First-principles data

Within PET-OMAD-S (machine-learned potential), half-Heusler SnAuLu (110) (4.7 Å thin film) is found to have a surface energy γ of 1.2 J m⁻². cubic ordered CdTe0.25Se0.75 in P-43m was studied in optB88-vdW, where its transverse sound velocity vt of the polycrystalline aggregate equals 1.549 km/s and its ΘD (elastic) equals 164.4 K. orthorhombic VZrP (001) in Pnma (15.6 Å thin film) was studied in r²SCAN, where its DOS near EF (about ±0.2 eV) equals 0.640 states/eV per atom. Within HSE06, ST12 Ge (001) (H-terminated 5.4 Å slab) is found to have a CBM depth below vacuum of 3.1 eV. Within PBE, orthorhombic ordered PbS0.6Se0.4 (010) in Immm (12.2 Å thin film) is found to have a surface energy γ of 0.1 J m⁻². Within PBE, trigonal Al4Li5 (10-10) in P-3m1 (7.7 Å thin film) is found to have a DOS near EF (about ±0.2 eV) of 0.344 states/eV per atom. PbGeSi4C4Sn2 in Cm was studied in PET-OMAD-S (machine-learned potential) (remark: doubtful: the cell and its end members may not have kept one structure), where its ΔH_mix relative to GeSi2C2Sn (Cm) and PbSi2C2Sn (Cm) equals 24.80 meV per atom. tetragonal GaInAg2Se4 in I-4 was studied in r2SCAN0 (remark: doubtful: it includes the strain energy of another functional's geometry), where its ΔH_mix relative to AgGaSe2 (I-42d) and AgInSe2 (I-42d) equals 0.534 meV per atom. Within PBE, a neutral Ga vacancy in CuAu-ordered GaAlN2 in P-4m2 (32-atom cell) is found to have a mean outward relaxation of the nearest neighbours around the defect of 0.178 Å and a maximum change in position of a host atom of 0.178 Å. rhombohedral LiGeSi (11-20) in R3m (9.7 Å thin film) was studied in r2SCAN+D3(BJ)-ATM (remark: doubtful: it includes the strain energy of another functional's geometry), where its surface energy γ equals 1.1 J m⁻². Within PBE, orthorhombic B5N2P3 in Imm2 is found to have a volume of 9 Å³/atom. Within LDA, Ti2Fe4SnC in P4/mmm (remark: doubtful: the cell and its end members may not have kept one structure) is found to have a ΔH_mix relative to TiFe2Sn (Fm-3m) and TiFe2C (Fm-3m) of 148.7 meV per atom. rhombohedral TaVC2 (11-20) in R-3m (7.7 Å thin film) was studied in r²SCAN, where its DOS near EF (about ±0.2 eV) equals 0.552 states/eV per atom. Within PBE, tetragonal SnSb (100) in I-4m2 (12.1 Å thin film) is found to have a surface energy γ of 0.3 J m⁻². A 2D sheet of monoclinic ordered In0.5Ga0.5Se in Cm (layer number N = 1) was studied in LDA (remark: doubtful: it includes the strain energy of another functional's geometry), where its ΔHf equals -0.5 eV/atom. Within PBE, orthorhombic NiPdGe2 (010) in Pmc21 (11.9 Å thin film) (remark: doubtful: it includes the strain energy of another functional's geometry) is found to have a surface energy γ of 1.4 J m⁻².